DFT results

Task: estimate the LAK on r2SCAN geometries result for an O atom (bonded to 4 Zn; 3.96 Å from the defect) at an O vacancy holding one H (charge +1; as H on metal; the missing O was bonded to 4 Zn; nearest metals Zn at 1.6 Å, Zn at 2.0 Å, Zn at 2.1 Å, Zn at 2.9 Å and Zn at 3.5 Å) in amorphous oxide of Ga and Zn in the atomic ratio 1:5 (remark: such values missed their lab check; a learned potential made the glass).
Answer: C_Q (e²qQ/h) of ¹⁷O -2.40 MHz

Task: estimate the HSE06 on r2SCAN geometries result for an O atom (bonded to 2 In and 2 Ga; 3.41 Å from the defect) at an O vacancy holding one H (charge -1; as H on metal; the missing O was bonded to 1 In and 2 Ga; nearest metals In at 1.7 Å, Ga at 1.9 Å, Ga at 2.4 Å, In at 3.2 Å and Ga at 3.4 Å) in amorphous oxide of In and Ga in the atomic ratio 2:1 (remark: such values missed their lab check; a learned potential made the glass; it may ionize in a larger cell; metals trap two of the electrons, and in HSE06 such forms are almost never as stable as charge +1).
Answer: C_Q (e²qQ/h) of ¹⁷O 1.93 MHz

Task: estimate the r²SCAN result for an O atom (bonded to 1 In and 2 Ga; 3.45 Å from the defect) at interstitial H (charge +1; as a hydroxyl; nearest metals In at 2.6 Å, In at 2.6 Å, In at 2.6 Å, Zn at 2.7 Å and Zn at 3.0 Å) in amorphous InGaZnO₄ generated with a cooling rate of 3 K/ps (remark: such values missed their lab check; a learned potential made the glass).
Answer: C_Q (e²qQ/h) of ¹⁷O 4.18 MHz and electric field gradient asymmetry parameter 0.33

Q: What does HSE06 on r2SCAN geometries give for an O atom (bonded to 1 In and 2 Ga; 2.72 Å from the defect) at an O vacancy holding two H (charge 0; as two H on metals; the missing O was bonded to 2 In and 2 Ga; nearest metals Ga at 2.2 Å, In at 2.3 Å, In at 2.4 Å, Ga at 2.5 Å and In at 3.4 Å) in amorphous mixed oxide of indium, gallium and zinc in the atomic proportions 2:3:1 (remark: such values missed their lab check; a learned potential made the glass)?
A: The C_Q (e²qQ/h) of ¹⁷O is -4.70 MHz.

Task: estimate the LAK on r2SCAN geometries result for an O atom (bonded to 2 In and 1 Zn; 3.92 Å from the defect) at interstitial H (charge +1; as a hydroxyl; nearest metals Zn at 2.4 Å, Zn at 2.4 Å, In at 2.5 Å, In at 2.6 Å and Ga at 2.7 Å) in amorphous mixed oxide of indium, gallium and zinc in the atomic proportions 2:1:2 (remark: such values missed their lab check; a learned potential made the glass).
Answer: C_Q (e²qQ/h) of ¹⁷O 4.15 MHz

Task: estimate the HSE06 on r2SCAN geometries result for an O atom (bonded to 3 Ga; 3.16 Å from the defect) at interstitial H (charge -1; as H on metal; nearest metals Ga at 1.6 Å, Ga at 1.8 Å, Ga at 2.8 Å, Ga at 2.8 Å and Ga at 3.0 Å) in amorphous form of Ga₂O₃ (remark: such values missed their lab check; a learned potential made the glass; usually not the lowest form at this charge; includes a lasting rearrangement of the glass).
Answer: C_Q (e²qQ/h) of ¹⁷O 6.12 MHz

Task: estimate the HSE06 on r2SCAN geometries result for an O atom (bonded to 1 Ga and 2 Zn; 1.96 Å from the defect) at an O vacancy (charge +2; the missing O was bonded to 2 Ga and 1 Zn; nearest metals Ga at 1.9 Å, Ga at 2.0 Å, Zn at 2.0 Å, Zn at 3.2 Å and Ga at 3.3 Å) in amorphous Ga-Zn oxide (Ga:Zn = 2:1) (remark: such values missed their lab check; a learned potential made the glass; includes a lasting rearrangement of the glass).
Answer: C_Q (e²qQ/h) of ¹⁷O 5.55 MHz

Q: What does HSE06 on r2SCAN geometries give for an O atom (bonded to 1 In and 2 Ga; 2.56 Å from the defect) at an O vacancy (charge 0; the missing O was bonded to 1 In and 2 Ga; nearest metals Ga at 1.3 Å, Ga at 1.4 Å, In at 2.6 Å, Ga at 3.3 Å and In at 3.7 Å) in amorphous oxide of In and Ga in the atomic ratio 1:5 (remark: such values missed their lab check; a learned potential made the glass)?
A: The C_Q (e²qQ/h) of ¹⁷O is 6.06 MHz.